First-principles data

crystal  space group  system  functional  ionization energy [eV]
ilmenite-type MgGeO3  R-3  (10-11) surface, 12.3 Å film  TASK  6.06
tetragonal TaVO₅  P4/n, no. 85  (100) face, 6.8 Å slab  WC  7.52
trigonal Mg₂SeI₂  P3̄m1, no. 164  freestanding sheet, 2-layer  HISS+SOC  6.70
In₂Sb₄Se₄Te₅  -  freestanding sheet  PBEsol  5.15
Sr₂ZnPAs  -  (100) thin film, ca. 14 Å thick, in the ordered crystal's own setting  HSE06  3.44
TlCu₃Se₂  -  (100) thin film, ~14 Å thick, outermost Se replaced by S  HSE12s  4.46
hexagonal Fr₂RbSb  P6₃/mmc, no. 194  (0001) face, 18.0 Å slab  PBEsol  1.97
tetragonal Ag₃AsS₄  I4̄2m, no. 121  (100) face, 14.1 Å slab  PBEsol  5.86
monoclinic Ca₂NbN₃  C2/c, no. 15  (110) face, 10.8 Å slab  r²SCAN  2.47
ordered AlP₀.₆As₀.₄  -  (010) thin film, thickness ≈ 8 Å, indexed as {110} in the underlying cubic cell  HSE06  6.11
Rb2PdO2  Cmc21  (010) surface, 11.2 Å film  PBEsol  1.91
trigonal TlCoBiCl₆  P312, no. 149  (112̄0) face, 13.4 Å slab  r²SCAN  6.18
tetragonal Cu₂ZnCl₄  I4̄2m, no. 121  (101) face, 9.5 Å slab  r²SCAN  5.87
rhombohedral La₂CoRhO₆  R3̄, no. 148  (112̄0) face, 8.4 Å slab  HSE06  5.93
rhombohedral CdSnCl₆  R3̄, no. 148  (101̄0) face, 9.0 Å slab  r²SCAN  7.75
tetragonal UNI  P4/nmm, no. 129  freestanding sheet, 2-layer  LDA+U  5.06